Computed values

## Mn2Co3Al (Cmmm), (010) surface, 11.9 Å film
HSE results
remark: doubtful: it includes the strain energy of another functional's geometry
surface energy: 1.57 J/m²